Calculated properties

At the HSE level, an oxygen-on-sulfur substitution neighboring a missing molybdenum atom in molybdenite (MoS2) (P6_3/mmc, no. 194) (remark: another spin is within 0.1 eV) shows a net spin moment (charge 0) of 2 μB.
At the r²SCAN level, a dilute P impurity in hexagonal Mn3Ge (remark: it replaces Ge) shows a heat of solution at saturation of 1.07 eV and a change of volume of -3.3 Å³ per solute atom.
At the r²SCAN level, the (10-1) facet of X1-Y2SiO5 (outermost layer O, subsurface 2 O) shows a surface energy of 0.9 J/m².
At the r2SCAN+U level, the (100) facet of spinel Ni2GeO4 (outermost layer a half layer of Ni2O4, subsurface Ge) shows an outer atoms move out from slab middle (Ni) of -0.14 Å and an outer atoms move out from slab middle (O) of 0.09 Å.
At the r2SCAN with HSE06 band edges level, a missing nitrogen atom in Hf3O3N2 (Cm, no. 8) (2a site (0.16, 0, 0.51), most favorable growth conditions for the defect) (remark: further charges may be stable) shows a formation energy with Fermi level at valence band top (charge +3) of -4.32 eV, a formation energy with Fermi level at valence band top (charge +2) of -2.73 eV, a formation energy with Fermi level at valence band top (charge +1) of -0.61 eV, a formation energy with Fermi level at valence band top (charge 0) of 3.25 eV, a formation energy with Fermi level at valence band top (charge -1) of 7.14 eV and a formation energy with Fermi level at valence band top (charge -2) of 11.35 eV.
At the r2SCAN+rVV10 level, the (01-120) facet of MgCd4Se5 (magnesium cadmium selenide) (R3m, no. 160) (outermost layer MgCd4Se5, subsurface MgCd4Se5, from the bulk band edges) shows an electron affinity of 4.7 eV.
According to HSE, Co migration by the interstitial mechanism in HfSiO4 (I41/amd) (zircon-type, charge 0, unpaired electrons: 1) has a migration barrier (along [0 0 1]) of 0.54 eV.
At the r²SCAN level, In and Sr on each other's sites in SrIn2 (P63/mmc) (charge: 0) (remark: ends as another defect, in which an exchanged atom lies far from the site that it was given) shows an energy to exchange two nearby atoms of 3.10 eV.
At the r2SCAN+rVV10 with HSE06 band edges level, a selenium-on-bromine substitution in CuAlBr4 (copper aluminum bromide) (P-42c, no. 112) (chemical potential limit: equilibrium with host decomposition phases) (remark: further charges may be stable) shows a formation energy with Fermi level in mid gap of 0.94 eV.
At the r2SCAN with HSE06 band edges level, a missing potassium atom in KNa2P3O9 (P-1, no. 2) (remark: further charges may be stable) shows a zero phonon line (electron capture at charge 0) of 5.23 eV, a relaxation energy (electron capture at charge 0) of 1.61 eV, a mean phonon energy (electron capture at charge 0) of 77 meV, a lower bound on the Huang Rhys factor (electron capture at charge 0) of 20.9, a classical barrier to nonradiative capture (electron capture at charge 0) of 2.04 eV and an emission peak if radiative (electron capture at charge 0) of 3.62 eV.
According to r2SCAN+rVV10 with HSE06 band edges, an antimony-on-tin substitution in Bi3InSn2Se8 (bismuth indium tin selenide) (C2/m, no. 12) (optimal growth conditions for forming the defect) has a formation energy with Fermi level in mid gap of -0.17 eV.
According to r²SCAN, the (0001) facet of Sr-Mg-In compound Sr3Mg2In (P-3m1, no. 164) (outermost layer Mg, subsurface Sr and Mg) has a work function of 3.1 eV.
At the r²SCAN level, the (10-11) facet of MnFeGe (manganese iron germanide) (P-3m1, no. 164) (outermost layer a half layer of Mn, subsurface Fe) shows a tensile surface stress averaged over directions of 1.1 N/m.
According to r2SCAN+U, a randomly mixed alloy of LaNi0.25Fe0.75O3 (R-3c, no. 167) (remark: One of its two starts of the spins gave no result, and may have been far lower, so its energies are only upper limits) has a mixing energy of 23.4 meV/atom, an interaction parameter of 0.623 eV per shared site, a net spin moment of 0.80 μB/atom, a density of 6.69 g/cm³ and a volume above Vegard's law of 1.0 %.
According to r²SCAN, the (110) facet of Mg-Ta-Al compound Mg3Ta2Al18 (Fd-3m, no. 227) (outermost layer Mg2TaAl4, subsurface 3 Al and, on the other side, outermost layer 3 Al, subsurface 2 Al) has a mean surface energy of 1.36 J/m² and a mean tensile surface stress averaged over directions of 1.2 N/m.
At the r2SCAN with HSE06 band edges level, interstitial hydrogen in CaTi2O5 (calcium titanium oxide) (Pbam, no. 55) shows an emission width at 300 K (hole capture at charge 0) of 0.57 eV.